First-principles data

r²SCAN run on cubic ZrRaO3 (space group No. 221) finished: shear elastic modulus = 100 GPa, Young's modulus E = 248 GPa
an optimally tuned hybrid with spin-orbit coupling run on CdIn3AsSe4 (space group P1) finished: calculated bandgap energy = 1.73 eV
r2SCAN+rVV10, from the optical spectrum run on monoclinic Os5Sc15C19 (space group No. 8), wavelength: 633, thickness: 10 finished: ωp,intra = 2.13 eV
r²SCAN run on Zr5N6 (space group C2/m) finished: formation energy per atom = -1.84 eV/atom